First-principles data

Crystal & Symmetry & Case & Theory & Remark & Result \\
\hline
TiZn$_2$ intermetallic & P$\bar{6}$2m, hexagonal & on the lattice of ScZn2 & DFT (r2SCAN) & doubtful: the average over energy may be far from the value at the Fermi level itself, and can even change the other way & density of states within about 0.2 eV of the Fermi energy 0.634 states/eV per atom \\
TiNbPd$_4$ intermetallic & Pmmm, orthorhombic & - & optB88-vdW & - & density of states within about 0.2 eV of the Fermi energy 0.714 states/eV per atom \\
ZnHfBi & P4/nmm & - & r²SCAN+SOC & - & density of states within about 0.2 eV of the Fermi energy 0.427 states/eV per atom \\
MgWPd$_6$ intermetallic & P4/mmm, tetragonal & - & optB86b-vdW & - & density of states within about 0.2 eV of the Fermi energy 0.390 states/eV per atom \\
Sc$_2$Te$_3$ (scandium telluride) & C2/c, monoclinic & at 4 GPa & DFT (LDA) & - & density of states within about 0.2 eV of the Fermi energy 0.107 states/eV per atom \\
TiNbAl intermetallic & P6$_3$/mmc, hexagonal & +2.4% shear strain between [11-20] and [1-100] & DFT (PBEsol) & - & density of states within about 0.2 eV of the Fermi energy 0.467 states/eV per atom; E$_{strain}$ 2.298 meV/atom; shear stress component 1.885 GPa \\
MgRuPdIn intermetallic & F$\bar{4}$3m, cubic & -2.4% biaxial strain in the (111) plane & DFT (PBEsol) & - & density of states within about 0.2 eV of the Fermi energy 0.406 states/eV per atom; ⟨v$_F$⟩ 5.656 10⁵ m/s; E$_{strain}$ 17.94 meV/atom; direction-averaged in-plane stress σ$_{ip}$ (positive for tension) -7.860 GPa \\
Co2AlGe2 & P-3m1 & on the lattice of Co2AlSi2 & hybrid DFT (HSE06) & - & density of states within about 0.2 eV of the Fermi energy 0.221 states/eV per atom \\